According to rev-vdW-DF2, the dissociation of adsorbed COOH into adsorbed CO2 and H on Pt(111) has an O-H bond length in the transition state (breaking bond) of 1.54 Å, a magnitude of the imaginary frequency at the transition state in the rigid-slab approximation of 470 cm-1, a q_ads(TS), net Bader charge of -0.06 e and a ZPE correction to E_a,fwd of -0.20 eV.
At the rev-vdW-DF2 level, the reaction acac* + CH3CH2OH* → Hacac* + CH3CH2O* on Rh(111) (Hacac: acetylacetone (enol), acac: acetylacetonate) shows an O-H bond length in the transition state (breaking bond) of 1.41 Å, a transition-state O–H distance for the bond being formed of 1.09 Å, a magnitude of the imaginary frequency at the transition state in the rigid-slab approximation of 45 cm-1, a q_ads(TS), net Bader charge of -0.80 e and a ZPE correction to E_a,fwd of -0.10 eV.
At the rev-vdW-DF2 level, the H2O + I → HI + OH reaction with all species adsorbed on Al/Co-terminated CoAl(110) shows an O-H bond length in the transition state (breaking bond) of 1.69 Å, a transition-state H–I distance for the bond being formed of 1.73 Å, a magnitude of the imaginary frequency at the transition state in the rigid-slab approximation of 310 cm-1, a q_ads(TS), net Bader charge of -0.65 e and a ZPE correction to E_a,fwd of -0.14 eV.
According to rev-vdW-DF2, H2O(a) + I(a) → HI(a) + OH(a) on CsCl-type RuSi(110) (Ru/Si-terminated) has an O-H bond length in the transition state (breaking bond) of 1.74 Å, a transition-state H–I distance for the bond being formed of 1.73 Å, a magnitude of the imaginary frequency at the transition state in the rigid-slab approximation of 82 cm-1, a q_ads(TS), net Bader charge of -0.63 e and a ZPE correction to E_a,fwd of -0.14 eV.
At the rev-vdW-DF2 level, the dissociation of adsorbed COOH into adsorbed CO2 and H on Ni(111) shows an O-H bond length in the transition state (breaking bond) of 1.42 Å, a magnitude of the imaginary frequency at the transition state in the rigid-slab approximation of 1402 cm-1, a q_ads(TS), net Bader charge of -0.49 e and a ZPE correction to E_a,fwd of -0.23 eV.
At the rev-vdW-DF2 level, the conversion of adsorbed HCOOH and adsorbed oxygen into adsorbed HCOO and adsorbed OH on W(110) shows an O-H bond length in the transition state (breaking bond) of 1.29 Å, a transition-state H–O distance for the bond being formed of 1.18 Å, a magnitude of the imaginary frequency at the transition state in the rigid-slab approximation of 1026 cm-1, a q_ads(TS), net Bader charge of -2.02 e and a ZPE correction to E_a,fwd of -0.12 eV.
At the rev-vdW-DF2 level, the reaction COH* → CO* + H* on Mo(111) shows an O-H bond length in the transition state (breaking bond) of 1.28 Å, a magnitude of the imaginary frequency at the transition state in the rigid-slab approximation of 1463 cm-1, a q_ads(TS), net Bader charge of -1.21 e and a ZPE correction to E_a,fwd of -0.20 eV.
At the rev-vdW-DF2 level, H2O(ad) + O(ad) → 2 OH(ad) on (111)-oriented Cu shows an O-H bond length in the transition state (breaking bond) of 1.38 Å, a transition-state H–O distance for the bond being formed of 1.11 Å, a magnitude of the imaginary frequency at the transition state in the rigid-slab approximation of 377 cm-1, a q_ads(TS), net Bader charge of -1.08 e and a ZPE correction to E_a,fwd of -0.09 eV.
According to rev-vdW-DF2, the formation of Hhfac* and HCOO* from hfac* and HCOOH* on Ru(0001) (Hhfac: hexafluoroacetylacetone (enol), hfac: hexafluoroacetylacetonate) has an O-H bond length in the transition state (breaking bond) of 1.37 Å, a transition-state O–H distance for the bond being formed of 1.08 Å, a magnitude of the imaginary frequency at the transition state in the rigid-slab approximation of 115 cm-1, a q_ads(TS), net Bader charge of -1.57 e and a ZPE correction to E_a,fwd of -0.06 eV.
At the rev-vdW-DF2 level, dissociation of adsorbed COH into adsorbed CO and an adsorbed H atom on Si-terminated MnP-type RhSi(011) (axes b < a < c) shows an O-H bond length in the transition state (breaking bond) of 1.27 Å, a magnitude of the imaginary frequency at the transition state in the rigid-slab approximation of 1314 cm-1, a q_ads(TS), net Bader charge of -0.63 e and a ZPE correction to E_a,fwd of -0.19 eV.
According to rev-vdW-DF2, the step H2O* + I* → HI* + OH* on NbSi2(10-12) with Si termination has an O-H bond length in the transition state (breaking bond) of 1.39 Å, a transition-state H–I distance for the bond being formed of 1.80 Å, a magnitude of the imaginary frequency at the transition state in the rigid-slab approximation of 427 cm-1, a q_ads(TS), net Bader charge of -0.67 e and a ZPE correction to E_a,fwd of -0.15 eV.
At the rev-vdW-DF2 level, the step H2O* + I* → HI* + OH* on the Si-terminated (112) facet of the tetragonal phase of MoSi2 shows an O-H bond length in the transition state (breaking bond) of 1.35 Å, a transition-state H–I distance for the bond being formed of 1.82 Å, a magnitude of the imaginary frequency at the transition state in the rigid-slab approximation of 406 cm-1, a q_ads(TS), net Bader charge of -0.76 e and a ZPE correction to E_a,fwd of -0.16 eV.